Calculated properties

[rev-vdW-DF2] PbCdHgZn3Se6 (Cm) (remark: doubtful: it includes the strain energy of another functional's geometry): ΔE_mix vs. Cm PbCd2Zn3Se6 and Cm PbHg2Zn3Se6 = 1.988 meV atom⁻¹